When In2Ga2S3Se in R3m is calculated with HSE06+D3(BJ) (remark: doubtful), the electron effective mass m* is 0.17 m0.
We ran DFT (PBEsol) on BiCdKBr₆ in P312 and found that its formation energy from the elements is -1.15 eV/atom.
When TiMg₂SiN₄ in Pmn2₁ is calculated with DD-RSH-CAM, the calculated direct band gap is 5.134 eV.
When TaWCo4 in P-3m1 is calculated with PBEsol+DMFT, the calculated energy band gap is 0.00 eV.